Computed values

Nb3Ru4Ga [R-3m], Ru-site Pd (next to 3 Ga, 5 Nb and 6 Ru), 3.57% Pd substitution | DFT (r2SCAN) | mean density of states in a window of roughly ±0.4 eV centred on EF: 0.517 states/eV per atom
Cu4In2SnSb [Pm] | DFT (r2SCAN) | mean density of states in a window of roughly ±0.4 eV centred on EF: 0.318 states/eV per atom | GH: 24.00 GPa | VRH Young's modulus: 65.31 GPa | highest Γ-point phonon frequency of the simulation cell: 196.9 cm-1 | Poisson's ratio from the Hill-averaged bulk and shear moduli: 0.361 | longitudinal sound speed in the polycrystalline material: 3.635 km/s
Pt5Ni, (010)-oriented slab, ca. 12 Å thick, outermost platinum exchanged for iridium | optB86b-vdW | mean density of states in a window of roughly ±0.2 eV centred on EF: 1.570 states/eV per atom
Ti2NbCN2 [I4mm], (110) surface, 4.3 Å film | DFT (PBEsol) | work function Φ: 3.00 eV
NbRu4CuAl4 [Amm2], neutral Ru-on-Al antisite (next to 6 Al, 2 Cu and 6 Ru), 40-atom cell, from the pure elements | hybrid DFT (HSE06) (remark: doubtful: it includes the strain energy of another functional's geometry) | defect formation enthalpy ΔHf: 2.57 eV
Cu4Al3 [R3m] | DFT (PBEsol) (remark: doubtful) | mean density of states in a window of roughly ±0.4 eV centred on EF: 0.275 states/eV per atom
BaAg2HfSe4(100) [I222], d_slab = 10.0 Å | DFT (r2SCAN) | valence band maximum below the vacuum level: 5.79 eV
Ru2Rh2Co3 [R3m], (11-20) surface, 5.2 Å film | DFT (r2SCAN) (remark: doubtful) | net magnetization: 1.04 μB/atom